ωB97M-V//PBE0-D3(BJ) predicts that the gas-phase reaction PCl3 + H2O → PCl2(OH) + HCl (remark: not checked against measurements; the barrier from the reactants' complex may be much higher) has an activation enthalpy at 298 K (one step, from separated reactants) of 177.7 kJ/mol, a Gibbs energy of activation at 298 K and 1 bar (one step, from separated reactants) of 219 kJ/mol, a Gibbs energy of activation at 500 K and 1 bar (one step, from separated reactants) of 248 kJ/mol and a Gibbs energy of activation at 700 K and 1 bar (one step, from separated reactants) of 278 kJ/mol.

r2SCAN-D4//PBE0-D3(BJ) predicts that the gas-phase reaction TiCl4 + NH3 → TiCl3(NH2) + HCl (remark: not checked against measurements; the barrier from the reactants' complex may be much higher) has an activation enthalpy at 298 K (one step, from separated reactants) of 68.3 kJ/mol.

r2SCAN-D4//ωB97X-D3(BJ) gives the homogeneous gas reaction SiHCl$_3$ + O → SiCl$_3$ + OH (abstraction by O) (remark: the same calculation in ωB97M-V missed its lab check on activation energies) an activation enthalpy at 298 K (from separated reactants, triplet path) of -27.3 kJ/mol.

CCSD(T)//ωB97X-D3(BJ) predicts that oxygen atom transfer between MoOCl$_3$ and CO to give MoCl$_3$ and CO$_2$ in the gas phase (remark: the same calculation in ωB97M-V missed its lab check on activation energies; its basis overbinds saddles with such heavy atoms, so the barrier is probably too low) has an activation enthalpy at 298 K (from separated reactants, quartet path) of 274.5 kJ/mol.

r2SCAN-D4//ωB97X-D3(BJ) predicts that the bimolecular oxidative-addition reaction between PtCl2(CO)2(g) and HI(g) producing PtHCl2I(CO)2(g) (remark: the same calculation in ωB97M-V missed its lab check on activation energies) has an activation enthalpy at 298 K (from separated reactants, singlet path) of 116.2 kJ/mol.

r2SCAN-D4//ωB97X-D3(BJ) (ωB97X-V for some structures) gives the gas-phase protolysis Ni(acac)2 + HCl → Ni(acac)Cl + Hacac (Hacac: acetylacetone (enol), acac: acetylacetonate) (remark: the same calculation in ωB97M-V missed its lab check on activation energies; the saddle lies below the separated products; a ground state's spin is unsure) an activation enthalpy at 298 K (from separated reactants, triplet path) of -29.8 kJ/mol.

r2SCAN-D4//PBE0-D3(BJ) gives the gas-phase reaction Si(NMe2)(OMe)3 → SiH(OMe)3 + MeN=CH2 (remark: not checked against measurements; a structure keeps a stray imaginary mode) an activation enthalpy at 298 K (one step) of 310.3 kJ/mol.

ωB97M-V//ωB97X-D3(BJ) gives the gas-phase reaction MoO$_2$F$_2$ + SiH$_3$N(CH$_3$)$_2$ → MoO$_2$(N(CH$_3$)$_2$)F + SiH$_3$F (remark: not checked against measurements) an activation enthalpy at 298 K (from separated reactants, singlet path) of -30.6 kJ/mol.

CCSD(T)//PBE0-D3(BJ) predicts that the gas-phase reaction BMe2(OEt) → BHMe2 + MeCHO (remark: not checked against measurements) has an activation enthalpy at 298 K (one step) of 224.2 kJ/mol.

ωB97M-V//ωB97X-D3(BJ) (ωB97X-V for some structures) predicts that the gas-phase reaction Ru(cymene) + Si(OH)4 → RuH(OSi(OH)3)(cymene) (second reactant: a molecular model of a silanol, in a model with no Si-H; surface modeled: silica; cymene: p-cymene) (remark: not checked against measurements; another of the model's groups binds in the highest saddle, which may lie too low) has an activation enthalpy at 298 K (from separated reactants, triplet path) of 18.0 kJ/mol.

CCSD(T)//PBE0-D3(BJ) gives the gas-phase reaction SiH2(NEt2)2 + H2O → SiH(NEt2)2(OH) + H2 (remark: not checked against measurements; the barrier from the reactants' complex may be much higher) an activation enthalpy at 298 K (one step, from separated reactants) of 122.5 kJ/mol.

ωB97M-V predicts that the gas-phase reaction La(OMe)3 + NH3 → La(NH2)(OMe)2 + MeOH (remark: not checked against measurements; the saddle lies below the separated products; the reactants first form a complex; the barrier from the reactants' complex may be much higher) has an activation enthalpy at 298 K (one step, from separated reactants) of -7.4 kJ/mol, a Gibbs energy of activation at 298 K and 1 bar (one step, from separated reactants) of 40 kJ/mol, a Gibbs energy of activation at 500 K and 1 bar (one step, from separated reactants) of 73 kJ/mol, a Gibbs energy of activation at 700 K and 1 bar (one step, from separated reactants) of 105 kJ/mol and an activation entropy at 298 K and 1 bar (one step, from separated reactants) of -158 J/(mol K).

PBE0-D3(BJ)//ωB97M-V gives the gas-phase reaction Ni(Me-amd)2 → NiH(Me-amd) + CH3NC(CH3)NCH2 (Me-amd: N,N'-dimethylacetamidinate) (remark: the same calculation in ωB97M-V missed its lab check on main-group barriers; the saddle lies below the separated products; a bond opens before this saddle, over an unknown barrier; the products need a change of spin) an activation enthalpy at 298 K (one step) of 140.0 kJ/mol.

ωB97M-V//PBE0-D3(BJ) predicts that the gas-phase reaction NiCl2 + NH3 → NiCl(NH2) + HCl (remark: not checked against measurements; the saddle lies below the separated products; the barrier from the reactants' complex may be much higher) has an activation enthalpy at 298 K (one step, from separated reactants) of 71.7 kJ/mol, a Gibbs energy of activation at 298 K and 1 bar (one step, from separated reactants) of 105 kJ/mol, a Gibbs energy of activation at 500 K and 1 bar (one step, from separated reactants) of 128 kJ/mol and a Gibbs energy of activation at 700 K and 1 bar (one step, from separated reactants) of 150 kJ/mol.

PBE0-D3(BJ)//ωB97X-D3(BJ) predicts that the gas-phase abstraction Pt(CH3)2(cod) + OH → Pt(cyclo[CH2CH2CHCHCH2CHCHCH])(CH3)2 + H2O (cod: 1,5-cyclooctadiene) (remark: the same calculation in ωB97M-V missed its lab check on activation energies) has an activation enthalpy at 298 K (from separated reactants, doublet path) of -30.4 kJ/mol.

ωB97M(2)//PBE0-D3(BJ) gives the gas-phase reaction SiF4 + H2S → SiF3(SH) + HF (remark: not checked against measurements; the barrier from the reactants' complex may be much higher) an activation enthalpy at 298 K (one step, from separated reactants) of 174.0 kJ/mol.

CCSD(T)//ωB97X-D3(BJ) gives the gas-phase abstraction reaction of AlH(CH$_3$)$_2$ with OH to give AlH(CH$_2$)(CH$_3$) and H$_2$O (remark: the same calculation in ωB97M-V missed its lab check on activation energies; the saddle lies below the separated products) an activation enthalpy at 298 K (from separated reactants, doublet path) of -106.5 kJ/mol.

PW6B95-D3(BJ)//ωB97X-D3(BJ) predicts that AlH(CH$_3$)$_2$ + Si$_2$Cl$_6$ → Al(SiCl$_3$)(CH$_3$)$_2$ + SiHCl$_3$ (silylation, gas phase) (remark: not checked against measurements; a far lower saddle may exist) has an activation enthalpy at 298 K (from separated reactants, singlet path) of 39.5 kJ/mol.

r2SCAN-D4//ωB97M-V predicts that the gas-phase reaction Si2H6 → SiH4 + SiH2 (remark: the same calculation in ωB97M-V missed its lab check on main-group barriers; the saddle lies below the separated products) has an activation enthalpy at 298 K (one step) of 170.3 kJ/mol.

ωB97M-V//PBE0-D3(BJ) predicts that the gas-phase reaction Mg(dmap)2 + H2O → Mg(OH)(dmap) + Hdmap (dmap: 1-dimethylamino-2-propoxo) (remark: not checked against measurements; the saddle lies below the separated products; the reactants first form a complex; the barrier from the reactants' complex may be much higher) has an activation enthalpy at 298 K (one step, from separated reactants) of -72.3 kJ/mol, a Gibbs energy of activation at 298 K and 1 bar (one step, from separated reactants) of -25 kJ/mol, a Gibbs energy of activation at 500 K and 1 bar (one step, from separated reactants) of 7 kJ/mol and a Gibbs energy of activation at 700 K and 1 bar (one step, from separated reactants) of 38 kJ/mol.

ωB97M(2)//PBE0-D3(BJ) gives the gas-phase reaction As(NMe2)3 → AsH(NMe2)2 + MeN=CH2 (remark: not checked against measurements) an activation enthalpy at 298 K (one step) of 323.9 kJ/mol.

ωB97M(2)//PBE0-D3(BJ) predicts that the gas-phase reaction Hf(NMe2)(OMe)3 → HfH(OMe)3 + MeN=CH2 (remark: not checked against measurements; the saddle lies below the separated products) has an activation enthalpy at 298 K (one step) of 176.5 kJ/mol.

ωB97M-V//ωB97X-D3(BJ) gives the gas-phase protolysis Ir(C2H4)2Cp + HI → Ir(C2H4)2I + CpH (remark: this method missed its lab check on activation energies; the saddle lies below the separated products) an activation enthalpy at 298 K (from separated reactants, singlet path) of 98.2 kJ/mol.

r2SCAN-D4//ωB97M-V gives the gas-phase reaction AsH2Br → AsH + HBr (remark: not checked against measurements; the products need a change of spin) an activation enthalpy at 298 K (one step) of 211.9 kJ/mol.